First-principles data

Boron-site molybdenum (Mo_B) in cubic BAs (1×10²⁰ cm⁻³ of defects in the -1 charge state, neglecting phonon-carrier scattering) was studied in r2SCAN + T-matrix and Boltzmann transport (remark: this method missed its lab check on dopants that give free carriers), where its lattice thermal conductivity at 300 K with a boundary scattering length of 20 nm equals 17.2 W m-1 K-1, its lattice thermal conductivity at 300 K with a boundary scattering length of 100 nm equals 42.0 W m-1 K-1 and its lattice thermal conductivity at 300 K with a boundary scattering length of 1000 nm equals 75.2 W m-1 K-1.
Pca2_1 Hf₀.₅Zr₀.₅O₂:Al with 6.25% Al on the cation sublattice and 1.56% compensating plus 3.12% uncompensated V_O on the O sublattice (cell and ions relaxed to zero stress, single Hf₁₅Zr₁₅Al₂O₆₁ SQS cell) was studied in DFT-r2SCAN (remark: not checked against measurements), where its εr^S (static, mean) equals 25.8, its ⟨ε∞⟩ equals 5.14, its κ along the long axis a (static, fixed strain) equals 21.7, its κ along b (static, fixed strain) equals 27.3 and its static dielectric constant along the polar c axis at fixed strain equals 28.3.
Within r2SCAN ΔSCF on r2SCAN+rVV10 geometries, a surface Co atom (bonded to 9 Co, and to O of the adsorbate; 0.1 Å above the adsorbate-free surface's top heavy atom; one of 3 alike) beside adsorbed atomic O on uncovered (0001) face of cobalt (coverage 1.19 × 10¹⁴ cm⁻²) (remark: its calibration, in a metal, may not carry over; about the mean of a spin-split line) is found to have a Co 2p3/2 core-level binding energy relative to EF (calibrated against one experimental peak) of 778.44 eV.
Within r2SCAN+rVV10, the reaction Si-CH3 + H2 → Si-H + CH4 of one molecule with one Si-CH3 bond in methyl-terminated OSG (SiCOH) with Me/Si ≈ 0.67 (Si₂₇C₁₈O₄₅H₅₄ cell) (unreacted molecule next to one representative bond, d(Si–C) = 1.83 Å, attacked Si bound to 3 O + 1 C, leaving C to 3 H + 1 Si, angles to the bond at C = 109°, 110°, 113°) (remark: the glass is a bond-switching model) is found to have a net charge on the attacked Si by Bader partitioning of 3.15 e, a QTAIM charge of the leaving C atom of -0.74 e, a QTAIM charge of the molecule's attacking H atom of -0.02 e and an atoms-in-molecules (AIM) net charge of the transferred hydrogen of 0.02 e.
the reaction Ta(N(CH3)2)(NH3)* → Ta(HN(CH3)2)(NH2)* on N-terminated ε-TaN(10-11) was studied in r2SCAN+rVV10//rev-vdW-DF2 (remark: the same calculation in rev-vdW-DF2 missed its lab check), where its energy barrier for the surface reaction from the adsorbed initial state equals 0.90 eV.
Within PBEsol on r2SCAN geometries, an extra Li atom in hydrogenated amorphous silicon carbonitride (SiCN:H) with 39% H (charge +1, mean over cells) (remark: not checked against measurements; the glass is a bond-switching model) is found to have a migration barrier over 10 Å from the lowest-energy site of 1.07 eV.
Within LC-ωPBE-D3(BJ)/SMD//B3LYP-D4, water-induced rupture of the Si–Si bond in the model SiGe cluster SiH₂(OH)-Si(GeH₃)₃ in aqueous medium (microsolvated by 3 additional waters, in pure water, direct adduct-free channel) (remark: this method missed its lab check) is found to have a Gibbs free energy barrier at 25 °C (largest rise from the reactants or any preceding minimum) of 101.6 kJ mol⁻¹ and a log10(k_Eyring/s⁻¹) per bond at 25 °C in pure water of -5.0.
Within DFT-PBEsol, an adsorbed copper cluster of 2 atoms on clean TiC(100) (most stable configuration found, no reaction with the surface) (remark: the same calculation in r2SCAN+rVV10 missed its lab check; a cluster changed between flat and heaped in this method) is found to have a binding energy per atom relative to isolated adatoms (positive = bound) of 0.36 eV, a detachment energy of one atom to an isolated adatom of 0.72 eV, a formation energy per atom with respect to bulk metal of 1.09 eV and a per-atom atomisation energy of the adsorbed cluster into gas-phase atoms, leaving the clean slab of 2.99 eV.
Within r2SCAN+rVV10, InCp adsorbed on hydroxylated wurtzite ZnO(0001), with 5.6 bridging OH per nm² (intact molecule, surface coverage 0.92 nm^-2) (remark: partly dissociated, with a bond stretched by over 18%; the slab has an unscreened polarization field; a bond of the surface opens) is found to have a Bader net charge on the adsorbed molecule or its fragments of 0.44 e and an adsorption-induced vacuum level shift of 1.36 eV.
The reaction Sn(CH3)3* + F* + Al(CH3)3(g) → Sn(CH3)4* + AlF(CH3)2(g) at a top Sn atom (originally bonded to 6 F) on (001) surface of SnF₄ (simulation cell with a 1.65 nm² cross-section parallel to the surface) was studied in RPBE//r2SCAN+rVV10 (remark: not checked against measurements; a state is an ion pair, not a neutral adsorbed molecule; a state may be metastable), where its ligand-uptake reaction energy equals -0.58 eV.
Within PBE0-D3(BJ)/SMD//B3LYP-D4 with 12 explicit outer waters, the complexation of aqueous [Zr(OH)₄(H₂O)₂] by NH₂OH to form [Zr(NH₂O)(OH)₃(H₂O)₂] with loss of H₂O (ligand, in any protonation state: hydroxylamine) (remark: not checked against measurements, and ωB97M-V/SMD's mean absolute error on binding constants is 1.8 log units) is found to have a common logarithm of the reaction equilibrium constant at 25 °C of 3.9.
the gas-phase dissociation GaMe(OMe)⁺ → Ga(OMe)⁺ + CH3 was studied in ωB97M-V//ωB97X-D3(BJ) (remark: not checked against measurements), where its dissociation energy at 0 K equals 3.20 eV.
A freestanding 1.51-nm-thick (0001)-oriented thin film of hexagonal Os [P6₃/mmc] (7-layer slab) was studied in PBEsol + non-self-consistent spin-orbit coupling on rescaled r2SCAN geometries, where its g(EF), electronic density of states per atom at the Fermi level equals 0.737 states/(eV atom).
bcc W(100) with a single N adatom per supercell (slab supercell with a 161 Å² surface area per side) was studied in r2SCAN + Boltzmann transport (remark: this method missed its lab check; the bare face reconstructs in this cell), where its 1 - p (0 for a specular surface) equals 0.646, its one surface's contribution to (ρ − ρ0)d in a thick film equals 12.57 μΩ cm nm, its effective diffuse-scattering area per defect equals 35.2 Å² and its excess ρ·t over the clean surface for a normalized defect density of 1 nm⁻² equals 6.84 μΩ cm nm.
AB-type Ru-on-Ru(0001) thermal ALD (A = Ru(acac)3, B = HCHO) (doses: 10 Pa for 2 s then 100 Pa for 10 s, with 5 s purges, acac: acetylacetonate) was studied in a mean-field microkinetic model on RPBE//rev-vdW-DF2 (worse than guessing on published processes) (remark: this model missed its lab check; the model has no sink for the precursor's carbon, so any that stays limits growth; no growth of Ru; that may be false, as this functional puts deposition too far uphill), where its net per-cycle Ru growth at 200 °C equals 0.00 atoms/nm².
gaseous MoMeCl⁻ (anion of: chloro(methyl)molybdenum) was studied in ωB97M-V//ωB97X-D3(BJ), where its ground-state multiplicity equals 6.
Within binary-encounter-Bethe (BEB) theory on Hartree-Fock orbitals with an ωB97M-V threshold, gaseous CuMe2 (name: dimethylcopper) (remark: not checked against measurements; its ionization threshold is unsure; Hartree-Fock's electronic state may differ from DFT's) is found to have a total electron ionization cross section at 10 eV of 0.150 Å², a total electron ionization cross section at 12 eV of 0.541 Å², a total electron ionization cross section at 15 eV of 1.43 Å², a total electron ionization cross section at 20 eV of 3.48 Å², a total electron ionization cross section at 30 eV of 6.36 Å² and a total electron ionization cross section at 50 eV of 8.73 Å².
Within transition-state theory on rev-vdW-DF2//r2SCAN+rVV10, the reaction [C2H3O2]* + Hf(NMe2)4 → NMe2* + [C2H3O2]Hf(NMe2)3* (Hf(NMe2)4 = tetrakis(dimethylamido)hafnium) at a full inhibitor layer of acetic acid (bound by AcOH + OH* → C2H3O2* + H2O; 4.1 per nm²) on amorphous MoO₃ surface bearing 4.1 OH groups per square nanometer, a model of the native oxide on Mo metal (surface cell area 1.46 nm², p = 10 Pa) (remark: not checked against measurements; a lower path may exist; from a constrained structure, not a true saddle; one patch of a glass that a learned potential made; the reference layer relaxed to a lower form; with estimated vibrations) is found to have a log10(k_rev/s⁻¹) at 250 °C of 12.2.
Within transition-state theory on r2SCAN+rVV10, the reaction O-H* + Ru(EtCp)(NC4H4) → O-Ru(EtCp)* + pyrrole (Ru(EtCp)(NC4H4) = (ethylcyclopentadienyl)(pyrrolyl)ruthenium) on a-WO₃ with 4.1 OH/nm² (W native oxide model) (surface cell area 1.46 nm², p = 10 Pa) (remark: this method missed its lab check on sticking probabilities; one patch of a glass that a learned potential made) is found to have a log10 of the net turnover frequency in s⁻¹ at 150 °C, neglecting competing reactions of 3.7, a log10 of the net turnover frequency in s⁻¹ at 250 °C, neglecting competing reactions of 4.1, a log10 of the net turnover frequency in s⁻¹ at 350 °C, neglecting competing reactions of 4.0 and a log10 of the net turnover frequency in s⁻¹ at 450 °C, neglecting competing reactions of 3.8.
the gas-phase ion-pair formation e⁻ + RhCp(CO)(NCMe) → RhCp(CO)⁻ + MeCN⁺ + e⁻ (NCMe: acetonitrile) was studied in B2GP-PLYP-D3(BJ)//ωB97X-D3(BJ) (remark: not checked against measurements), where its thermochemical reaction threshold ΔE(0 K) equals 11.91 eV.
Aluminum-vacancy-assisted migration of aluminum-site magnesium in theta-Al₂O₃ (path: the lowest for long-range travel along one line, charge -4) was studied in DFT-r2SCAN (remark: a rival form or path lies close; the pair may not be bound; not checked against measurements), where its lowest principal value of the migration dipole tensor, P_saddle − ⟨P_ground⟩ with the ground state averaged over its orientations (positive when it dilates the lattice) equals 1.4 eV, its second-largest eigenvalue of the migration dipole tensor P_sad − ⟨Pgs⟩, ground state averaged over its orientations, positive sign for dilation equals 7.7 eV and its highest principal value of the activation elastic dipole tensor (saddle point minus orientation-averaged ground state, positive for expansion) equals 25.2 eV.
the gas-phase dissociation BCl3(NCMe)⁺ → BCl2(NCMe) + Cl⁺ (NCMe: acetonitrile) was studied in ωB97M-V//ωB97X-D3(BJ) (remark: not checked against measurements), where its dissociation energy at 0 K equals 7.11 eV.
the reaction NH3* + F* → NH2* + HF* on Ir(211) was studied in harmonic transition-state theory on RPBE//rev-vdW-DF2, where its common logarithm of the rate constant of the back reaction in s⁻¹ per site, at 300 °C and unit coverages equals 7.7.
Within r2SCAN+rVV10 on r2SCAN geometries, cleavage on the (100) plane of Mo [Im-3m] (cut between atomic planes 1.58 Å apart) (remark: not checked against measurements; r2SCAN probably overstates the clean faces' magnetism) is found to have a relaxed work of separation W_sep in the 1×1 surface cell (both surfaces combined) of 7.69 J/m², an unrelaxed cleavage energy (total for both faces) of 8.29 J/m² and an ideal cleavage strength (rigid separation, estimated at the opening where the r2SCAN stress peaks) of 45.2 GPa.
The reaction H* + H* → H2(g) (recombinative desorption) at the two atoms of one dimer (Ge-H and Si-H) on otherwise clean Ge(001)-2×1 (2.56 nm² cell) was studied in RPBE//r2SCAN+rVV10 (remark: not checked against measurements; other bonds change too; the surface rearranged as it relaxed), where its ΔE_rxn (separated products) equals 1.06 eV, its ΔEr to the adsorbed product state, prior to desorption equals 1.09 eV and its energy required to desorb the gaseous product equals -0.03 eV.
the reaction iPr-amd* → CH3CH(CH2)NC(CH3)NCH(CH3)CH3* + H* on Al-terminated θ-CuAl2(001) (iPr-amd: N,N'-diisopropylacetamidinate) was studied in harmonic transition-state theory on RPBE//rev-vdW-DF2, where its log10(k1/s⁻¹), forward step, T = 200 °C equals -2.2, its log10(k1/s⁻¹), forward step, T = 300 °C equals 0.3, its log10(k1/s⁻¹), forward step, T = 400 °C equals 2.1 and its common logarithm of the rate constant of the back reaction in s⁻¹ per site, at 300 °C and unit coverages equals 2.0.
Within LAK on r2SCAN geometries, an O atom (bonded to 3 Ga; to 4 Ga without the defect; 2.48 Å from the defect) at interstitial H (charge -1; as a hydroxyl; nearest metals Ga at 2.5 Å, Ga at 2.6 Å, Ga at 2.6 Å, Ga at 2.7 Å and Ga at 2.8 Å) in a-Ga-Zn-O (cation ratio Ga:Zn = 5:1) (remark: such values missed their lab check; a learned potential made the glass; metals trap two of the electrons, and in HSE06 such forms are almost never as stable as charge +1) is found to have a ¹⁷O C_Q of 4.95 MHz.
Within ωB97M-V//ωB97X-D3(BJ), the gas-phase dissociative ionization e⁻ + ZnMe(OAc) → ZnMe⁺ + OAc + 2 e⁻ (remark: not checked against measurements) is found to have a thermochemical reaction threshold ΔE(0 K) of 11.87 eV.
the gas-phase EI fragmentation pathway Ti(GeH₃)Cl₃ + e⁻ → Ti(GeH₃)Cl₂ + Cl⁺ + 2e⁻ was studied in r2SCAN-D4//ωB97X-D3(BJ) (remark: not checked against measurements), where its thermochemical reaction threshold ΔE(0 K) equals 17.52 eV.
An O atom (bonded to 3 In and 1 Zn; 3.63 Å from the defect) at interstitial H (charge +1; as a hydroxyl; nearest metals In at 2.5 Å, In at 2.6 Å, In at 2.9 Å, In at 3.2 Å and Zn at 3.2 Å) in a-In-Zn-O (cation ratio In:Zn = 1:1) was studied in HSE06 on r2SCAN geometries (remark: such values missed their lab check; a learned potential made the glass; includes a lasting rearrangement of the glass), where its ¹⁷O C_Q equals -2.91 MHz.
gaseous MnO2F⁺ (quartet, rearranged, cation of: fluorodioxomanganese) was studied in ωB97X-D3(BJ), where its ZPVE equals 0.168 eV.
Indium-site bismuth (Bi_In) in zinc-blende InAs was studied in DD-RSH-CAM (remark: a charge may not be stable; a lower state may be missing; a further charge may be stable; this method missed its lab check), where its highest stable charge state equals 2 e.